Calculations on the Ga2STe2(1 0 0) surface (Imm2) (6.2-Å-thick slab) with DFT-PBEsol yield an ionization potential of 5.4 eV. Calculations on the In3Ga2PSb4(1 0 0) surface (Imm2) (8.8-Å-thick slab) with DFT-PBEsol yield an ionization potential of 4.5 eV. With DFT-HSE06, we obtain for the scheelite YLF(1 0 1) surface (9.3-Å-thick slab) (remark: doubtful: the cell's symmetry or starting geometry may have kept it from a lower structure) an ionization potential of 9.5 eV. With TASK, we obtain for the NaTaN2(1 1 0) surface (I-42d) (15.0-Å-thick slab) an ionization potential of 3.6 eV. With SCAN+rVV10, we obtain for the (010) surface of Y4SnTe4 (C2/m) (8.6 Å film) an ionization potential of 4.3 eV. With DFT (LDA), we obtain for the AgPbSeF(1 0 0) surface (P4/nmm) (8.2-Å-thick slab) an ionization potential of 5.1 eV. Calculations on a thin (11-20)-oriented layer of GaAl3P3As (film thickness ~10 Å, plane indexed on the ordered lattice, Sb replacing the outermost As atoms) with DFT-PBEsol yield an ionization potential of 5.5 eV. Calculations on the (100) surface of Mg2SnSiP4 (I-4) (14.5 Å film) with TASK yield an ionization potential of 5.1 eV. With DFT-HSE06, we obtain for the Zn6Se5Te(10-10) surface (P31m) (18.1-Å-thick slab) an ionization potential of 6.1 eV. Calculations on the (100) surface of RbLiBr2 (P4/nmm) (10.0 Å film) with WC yield an ionization potential of 6.2 eV. Calculations on an ultrathin sheet of HfZrVS6 (P312) (layer number N = 1) with HISS yield an ionization potential of 7.2 eV. With r2SCAN+SOC, we obtain for the RbAlSbH(11-20) surface (R3m) (8.7-Å-thick slab) an ionization potential of 3.8 eV. With r2SCAN+rVV10+SOC, we obtain for the CsAuC2(1 1 0) surface (P4/mmm) (6.7-Å-thick slab) an ionization potential of 4.3 eV. With rVV10, we obtain for an ultrathin sheet of Hf3Zr2S2Se8 (Cm) (layer count 2) an ionization potential of 5.8 eV. With DFT-HSE06, we obtain for the (010) surface of BaScCuSe3 (P21/m) (8.0 Å film) an ionization potential of 5.4 eV. With DFT-HSE06, we obtain for a thin (001)-oriented layer of iron(II) fluoride (roughly 10 Å in thickness, outermost F sites occupied by H) (remark: doubtful: the result may owe much to the strain of another method's geometry) an ionization potential of 4.9 eV.